First-principles data

Crystal & Symmetry & System & Theory & Remark & Result \\
\hline
a-MgAl2O4 & - & reaction Al-O + H2O → Al-OH + H-O of one molecule with one Al-O bond, at a representative 1.82 Å Al–O bond, with the attacked Al coordinated by 5 O, and the leaving O by 2 Al and 1 Mg at 98° and 116° to that bond & r2SCAN+rVV10 & a learned potential made the glass; other bonds change too; the molecule falls apart with no barrier; includes a lasting rearrangement of the glass & ZPE-corrected minus uncorrected reaction energy (both measured from the free gas and the empty glass) 0.15 eV \\
one Mn atom on free-standing monolayer h-BN with a single B vacancy whose 3 rim atoms are replaced by O & - & - & RPBE on r2SCAN+rVV10 geometries & the same calculation in r2SCAN+rVV10 missed its lab check & E_ads at the most favorable site, referenced to the isolated atom, positive for binding -0.24 eV; E_TS − E_free atom for penetration through the sheet 2.46 eV; energy of the most strongly bound site measured from the adatom state on the pristine sheet 0.17 eV; transition-state energy for passing through the sheet, relative to an adatom on the pristine sheet 2.39 eV \\
H-terminated Si(001)-(2×1) except at the reaction site & - & reaction SiHCl* → Si* + HCl(g) (elimination from an adsorbed fragment; the group's Cl leaves with one of its own H atoms) bridging neighbouring atoms of two dimers in one row (Si and Si), surface cell area 2.36 nm² & ωB97M-V//r2SCAN+rVV10 & not checked against measurements; the reference surface relaxed to a lower form & activation barrier 2.91 eV; activation energy of the reverse reaction starting from the adsorbed products 0.73 eV \\
monoclinic HfO2 & P21/c & Hf monovacancy paired with Si substituting for Hf, charge -4, C1 symmetry, local vibrational mode: the 3rd highest of 3, mainly a stretch of O-Si & r²SCAN & may lie within the host's longitudinal optical band & fraction of the mode's kinetic energy on one O atom 1.66 Å from the defect Si atom 0.61; fraction of the mode's kinetic energy localized on the defect's Si atom 0.21; fraction of the mode's kinetic energy on one O atom 1.71 Å from the defect Si atom 0.05 \\
bare Mo(110) slab & - & bis(ethylbenzene)molybdenum adsorbed on a full inhibitor layer of aniline (bound by aniline → C6H6N* + ½ H2; 2.6 per nm²), less one molecule per cell,, 1.54 nm² surface unit cell & optB88-vdW//r2SCAN+rVV10 & not checked against measurements; a structure isn't fully relaxed & adsorption energy of the intact molecule, negative when bound -1.26 eV \\
amorphous In-Ga-Zn oxide (In:Ga:Zn = 1:3:2) & - & O atom (neighbours Ga at 1.85 Å (which has 4 O), Ga at 1.85 Å (3 O), Zn at 1.98 Å (4 O); 2.8 Å from the defect) at an O vacancy holding one H (charge 0; as H on metal; the missing O was bonded to 2 Ga and 1 Zn; nearest metals Ga at 1.7 Å, Zn at 2.0 Å, Ga at 2.8 Å, Ga at 3.3 Å and Ga at 3.3 Å) & HSE06 on r2SCAN geometries & a learned potential made the glass; it may ionize in a larger cell; this form is never the stable one in HSE06 & s-channel spin population in the atom's projector augmented-wave sphere 0.009 electrons; p-electron spin moment of the atom within its PAW sphere 0.059 electrons \\
C2H6 adsorbed on a bare NiAl(110) slab & - & undissociated, 1.08 molecules/nm² & r2SCAN+rVV10 & this method missed its lab check & binding energy to the surface (negative if bound) -0.21 eV \\
perovskite-phase CaTiO3 with 1 magnesium substituted for titanium and 1 oxygen vacancy for every 8 formula units & - & lowest-energy configuration found, zero stress, space group P1, pseudocubic axes with a ≤ b ≤ c & PBEsol on r2SCAN+rVV10 geometries & not checked against measurements & average Born effective charge of Mg along the a axis 2.70 e; average Born effective charge of Mg along the b axis 1.89 e; mean Born effective charge Z*_cc of Mg 2.74 e; average Born effective charge of O along the a axis -2.89 e; average Born effective charge of O along the b axis -2.84 e; mean Born effective charge Z*_cc of O -2.88 e \\
amorphous InGaZnO4 & - & O atom (bonded to 2 Ga and 1 Zn; 2.97 Å from the defect) at interstitial H (charge -1; as H on metal; nearest metals Zn at 1.7 Å, Ga at 1.7 Å, Ga at 3.1 Å, In at 3.4 Å and In at 3.4 Å) & r²SCAN & not checked against measurements; a learned potential made the glass; usually not the lowest form at this charge; includes a lasting rearrangement of the glass; without the cell's charged background, about 0.2 eV higher per unit of positive charge; with the core hole its sign may differ & initial-state O 1s core-level binding energy shift relative to the O average in the defect-free film -0.12 eV; change in the atom's initial-state O 1s binding energy on introducing the defect -0.14 eV \\
fluorinated MgO(111), with 13.1 bridging F per nm² & - & recoil ejection of MgF from the surface, kick along the outward normal to the group MgF as a whole with ligands that it shared with its neighbours, which has 3 Mg-O, 2 Mg-F and 2 F-Mg bonds to the surface and whose Mg lies 0.96 Å below the highest atom, 0.91 nm² cell at 0 K, one trajectory after a recoil of 14.01 eV & r2SCAN molecular dynamics & - & mag. moment on the MgF (atomic spheres, 6.94 fs) 0.00 μB; mag. moment on the MgF (atomic spheres, 14.3 fs) 0.00 μB; mag. moment on the MgF (atomic spheres, 21.82 fs) 0.00 μB; mag. moment on the MgF (atomic spheres, 29.54 fs) 0.00 μB; mag. moment on the MgF (atomic spheres, 37.98 fs) 0.00 μB; mag. moment on the MgF (atomic spheres, 47.43 fs) 0.00 μB \\
polar o-phase of HfO2 (Pca2_1) with Si substituting 6.25% of the cations and 1.56% of the O sites left vacant without charge compensation & - & zero stress, single Hf30Si2O63 SQS cell, homogeneous polarization switching with polar and spacer layers interchanged & r2SCAN+rVV10 & - & mean displacement of the anion sublattice relative to the cation sublattice 0.448 Å; effective anion charge averaged over the switching path -1.93 e \\
hexagonal WC & P-6m2 & V_C–O complex & RPBE on rescaled r2SCAN geometries & not checked against measurements & common logarithm of the vacancy content per matrix atom that puts half of the O in O–vacancy complexes at 100 °C -84.9; common logarithm of the vacancy content per matrix atom that puts half of the O in O–vacancy complexes at 400 °C -47.4; common logarithm of the vacancy content per matrix atom that puts half of the O in O–vacancy complexes at 800 °C -30.0 \\
free-standing (112)-oriented anatase TiO2 film (I41/amd, 3 cation layers thick) & - & pristine surface & one-shot HSE06 on r2SCAN+rVV10 orbitals and geometries & not checked against measurements & γ_surf (mean of both faces) 0.83 J/m2 \\
bare Pt(111) slab & - & reaction Mo(NtBu)2(NMe2)2 → Mo(NtBu)2(NMe2)* + NMe2* (Mo(NtBu)2(NMe2)2 = bis(tert-butylimido)bis(dimethylamido)molybdenum), 1.07 nm² surface unit cell & r2SCAN+rVV10 & its electronic state is in doubt; the saddle may be that of another motion & Bader charge of the reacting Mo atom at the transition state 2.01 e; Bader charge of the reacting N atom at the transition state -0.95 e \\
zinc-blende InP & - & In monovacancy, charge state 0, total spin 1/2, point group approx. Cs & r2SCAN on HSE06 geometries & a lower, rearranged state exists; the state is in doubt & total indium spin population 0.61 electrons; total phosphorus spin population 0.39 electrons \\
surface reaction CH2CHC* + O* ⟶ CHCHC* + OH* on the Ir(211) slab & - & - & harmonic transition-state theory on RPBE//rev-vdW-DF2 & - & log10 of the forward rate constant in s⁻¹ at 200 °C, per site at unit coverages -2.6; log10 of the forward rate constant in s⁻¹ at 300 °C, per site at unit coverages 0.2; log10 of the forward rate constant in s⁻¹ at 400 °C, per site at unit coverages 2.2; log10(k_rev/s⁻¹) at 300 °C, per site at unit coverages -2.5 \\